First-principles data

compound & space group & case & theory & calculated minimum direct band gap [eV] \\
\hline
orthorhombic AsMg₃P & Pmm2, orthorhombic & +1% equibiaxial strain in (001) & PW91 & 1.168 \\